Computed values

Task: estimate the HSE06 + SOC result for YBiS3 [P21/m].
Answer: undoped conductivity over relaxation time (900 K) 9.1e-05 ×10¹⁸ per Ω m s